{"formula": "monoclinic Ga6Se5S", "sg": "Cm", "xc": "PET-OMat-S+D3(BJ) (machine-learned potential)", "bulk modulus [GPa]": 31}
{"formula": "Bi2Mn2O3Se2", "sg": "I4/mmm", "case": "+3% uniaxial strain along [100]", "xc": "LDA", "remark": "not the ground state", "density of electronic states g(E) within roughly 0.2 eV on either side of the Fermi level [states/eV per atom]": 0.407, "degree of spin polarisation around EF [%]": -0.80, "largest local spin magnetic moment μ_spin [μ_B]": 3.708}